formula	symmetry	theory	shortest Ga–Cl distance [angstrom]	shortest I–Cl distance [angstrom]
Cl6 Ga1 I1	P2₁	r2SCAN+rVV10	2.14	2.34